First-principles data

AgBa₄In₂ in I4/mmm was studied in r2SCAN meta-GGA, where its unscreened Drude plasma frequency ħω_p equals 2.91 eV, its unscreened plasma energy (minimum over polarisation directions) equals 2.79 eV, its energy of the lowest plasmon mode equals 8.66 eV, its plasmonic figure of merit −ε′/ε″ at 633 nm equals 0.42, its percentage of solar radiation absorbed by an opaque slab equals 45 % and its daylight transmittance of a 10 nm film equals 49 %.
ordered HfAs₀.₇₅P₀.₂₅ in P-3m1 was studied in r2SCAN meta-GGA, where its unscreened Drude plasma frequency ħω_p equals 3.06 eV, its unscreened plasma energy (minimum over polarisation directions) equals 2.30 eV, its energy of the lowest plasmon mode equals 19.41 eV, its plasmonic figure of merit −ε′/ε″ at 633 nm equals 0.09, its percentage of solar radiation absorbed by an opaque slab equals 46 % and its daylight transmittance of a 10 nm film equals 29 %.